Simulation summary

Q: What does r2SCAN+U give for Ni6MoO9 (space group R-3)?
A: The magnetic moment per atom is 0.0 μB per atom.

Q: What does DFT-r2SCAN give for YRhSb (space group P6_3mc, no. 186)?
A: The formation energy from the elements is -1.1 eV atom⁻¹.

Task: estimate the DFT-r2SCAN result for AgGa2ZrO6 (space group P2/c).
Answer: calculated density 6.51 g/cm3, formation energy with respect to competing phases 67 meV atom⁻¹, energy of cohesion 5.28 eV atom⁻¹ and total DOS at the Fermi energy 0.10 per eV per atom

Task: estimate the DFT-r2SCAN result for MgSc3GeN5 (space group Pm, no. 6).
Answer: formation energy from the elements -1.5 eV atom⁻¹